First-principles data

At the r2SCAN+rVV10//rev-vdW-DF2 level, the (10-10) surface plane of niobium disilicide (NbSi2) (P6422, hexagonal) (outer planes as cut: Si2/Si/Nb2/Si at depths of 0.0/0.7/1.4/2.2 Å) (remark: not checked against measurements) shows a work function Φ of 4.50 eV. Experimentally, NbSi2 (P6222) has a work function of 4.19 eV (298 K). At the r2SCAN on r2SCAN+rVV10 geometries level, Co(0001) with one fcc-bound H atom per top-layer Co atom shows a work function Φ of 4.80 eV. According to r2SCAN+rVV10 on rescaled PBEsol geometries, the (3 -1 1) surface of RuAl (Pm-3m) (unreconstructed, vicinal to Al-ended (100), second lowest-energy edge termination in PBEsol at midway chemical potentials, whose least coordinated atom is Al with 4 neighbours, with 1 more Al atom per period than the crystal and its terraces would have) (remark: not checked against measurements) has a work function Φ of 4.03 eV. According to RPBE on rescaled PBEsol geometries, the (3 -1 1) surface of NiAl (Pm-3m) (unreconstructed, vicinal to Al-ended (100), third lowest-energy edge termination in PBEsol at midway chemical potentials, whose least coordinated atom is Al with 4 neighbours, with 1 more Al atom per period than the crystal and its terraces would have) (remark: not checked against measurements) has a work function Φ of 4.32 eV. According to rev-vdW-DF2, the (101) surface plane of niobium trialuminide (NbAl3) (I4/mmm, tetragonal) (outer planes as cut: Nb/Al/Al/Al at depths of 0.0/0.9/1.8/2.6 Å, axes: 3.8 × 3.8 × 8.6 Å) (remark: not checked against measurements) has a work function Φ of 3.54 eV. At the r2SCAN+rVV10 level, the Cu(100) surface at 1/4 monolayer nitrogen coverage (remark: the added element's arrangement is assumed) shows a work function Φ of 5.04 eV. According to r2SCAN+rVV10//rev-vdW-DF2, the (211) surface of WSi2 (I4/mmm) (outer planes as cut: W/Si/Si/W at depths of 0.0/0.5/0.9/1.4 Å, axes: 3.2 × 3.2 × 7.9 Å) (remark: not checked against measurements) has a work function Φ of 3.85 eV. Experimentally, WSi2 (I4/mmm) has a work function of 4.7 eV (300 K). According to RPBE//rev-vdW-DF2, the (221) surface of CoSi2 (Fm-3m) (outer planes as cut: Si2/Co/Si2/Co at depths of 0.0/0.4/0.9/1.3 Å) (remark: not checked against measurements) has a work function Φ of 4.97 eV. Experimentally, CoSi2 (Fm-3m) has a work function of 4.55 eV (polycrystal).